| Compound | Symmetry | Case | Functional | Remark | Result |
|---|---|---|---|---|---|
| MgPd₂Sb (1 1 0) | #225 | 11.4 Å thin film | DFT (PBEsol) | - | calculated band gap Eg 0.0 eV |
| Pt₂B (0 1 0) | #58 | 5.6 Å thin film | vdW-DF3-opt1 | doubtful: it includes the strain energy of another functional's geometry | γ_surf 2.3 J/m2 |
| La₄GeSb | - | (001) film, film thickness ~9 Å, plane indexed on the ordered lattice, P replacing the outermost Sb atoms | DFT (PBEsol) | doubtful | density of states within about 0.2 eV of the Fermi energy 1.605 states/eV per atom |
| Y₄SnC₂Bi (112̄0) | #187 | 7.2 Å thin film | DFT (PBEsol) | - | work function Φ 2.7 eV |
| Rh2In2Sn | P4/mbm | - | optPBE-vdW | - | density of states within about 0.2 eV of the Fermi energy 0.456 states/eV per atom |
| SnPS₃ | #148 | sheet, 3L | DFT-LDA | doubtful: the result may have an error that comes from the set-up or the analysis | effective mass of electrons 1.53 m₀ |
| BaCu₃O₄ | #65 | - | DFT (PBEsol) | - | density of states within about 0.4 eV of the Fermi energy 0.328 states/eV per atom; spin polarisation of the electronic states near the Fermi level 4.51 %; largest single-site spin moment (m_max) 0.206 μ_B |
| Hg₃Zn₂Te₅ | #8 | substitutional Ga impurity at the Zn site, site fraction 1/6 | r2SCAN meta-GGA | doubtful | substitution energy E_sub 0.9 eV |